Calculated properties

overall reaction RhF6(g) + (3/4) Si2H6(g) → Rh(s) + (3/2) SiF4(g) + (9/4) H2(g); CCSD(T) with measured sublimation enthalpies; enthalpy of reaction at 298 K: -19.08 eV